Computed values

## Se4Sn3 in C2/m, (001)-oriented surface, 18.6 Å film
HSE06 results
remark: doubtful: it includes the strain energy of another functional's geometry
surface energy per unit area: 0.36 J/m2

## HgSe4Zn3 in P3m1, (11-20)-oriented surface, 6.1 Å film
r2SCAN results
surface energy per unit area: 0.30 J/m2

## Bi2Ni in Pa-3, (001)-oriented surface, 9.7 Å film
LDA results
remark: doubtful: it includes the strain energy of another functional's geometry
surface energy per unit area: 0.59 J/m2

## Co3Ge3PdSi in Cm, (010)-oriented surface, 8.9 Å film
HSE06 results
remark: doubtful: it includes the strain energy of another functional's geometry
surface energy per unit area: 1.58 J/m2

## Rh3W in Pmmn, (001)-oriented surface, 14.2 Å film
r2SCAN results
surface energy per unit area: 2.61 J/m2

## GaO4Ta in Pna2_1, (100)-oriented surface, 8.4 Å film
MACE-MPA-0 (machine-learned potential) results
surface energy per unit area: 0.91 J/m2

## ZnBr2 in I-42d, (110) surface, 10.2 Å film
PBEsol results
surface energy per unit area: 0.23 J/m2

## InAl2NP2 in I-4m2, (100) surface, 3.7 Å film
MACE-MPA-0+D3(BJ) (machine-learned potential) results
surface energy per unit area: 0.90 J/m2

## CeGeTi in I4/mmm, (100)-oriented surface, 4.0 Å film
r2SCAN results
remark: doubtful
surface energy per unit area: 1.38 J/m2

## MgHfZn in P4/nmm, (100) surface, 4.8 Å film
MACE-MPA-0 (machine-learned potential) results
surface energy per unit area: 1.29 J/m2

## CCr2Ga in R-3m, (11-20)-oriented surface, 4.3 Å film
HSE06 results
remark: doubtful: it includes the strain energy of another functional's geometry
surface energy per unit area: 2.09 J/m2

## MgPt2Sn3Sr2 in Cm, (010)-oriented surface, 4.4 Å film
r2SCAN results
surface energy per unit area: 0.90 J/m2

## CuPd3Zn in Cmcm, (001)-oriented surface, 4.0 Å film
HISS results
remark: doubtful: it includes the strain energy of another functional's geometry
surface energy per unit area: 1.46 J/m2

## HfInIr in P-62m, (10-10)-oriented surface, 22.1 Å film
PBEsol results
surface energy per unit area: 2.00 J/m2

## AuPdSc2 in P4/mmm, (110)-oriented surface, 4.7 Å film
r2SCAN results
surface energy per unit area: 1.22 J/m2

## Al2Ga3N2P3 in Cm, (010)-oriented surface, 5.3 Å film
HSE06 results
surface energy per unit area: 0.99 J/m2